First-principles data

ωB97X-D3(BJ) run on gas-phase InH2F···AlH3 adduct formed prior to ligand exchange to InH3 and AlH2F, singlet spin state finished: Al-F bond distance (bond that forms during the reaction) = 3.80 Å, Mayer bond order of the Al–F bond formed in the reaction = 0.00
ωB97X-D3(BJ) run on gas-phase Mo(CH3)2F4 + Al(CH3)3 ligand-exchange product complex before dissociation into Mo(CH3)3F3 and Al(CH3)2F, singlet spin state finished: Al-F bond distance (bond that forms during the reaction) = 1.80 Å, Mayer bond order of the Al–F bond formed in the reaction = 0.58
ωB97X-D3(BJ) run on gas-phase SiH2F2 + AlH3 ligand-exchange product complex before dissociation into SiH3F and AlH2F, singlet spin state finished: Al-F bond distance (bond that forms during the reaction) = 1.69 Å, Mayer bond order of the Al–F bond formed in the reaction = 0.93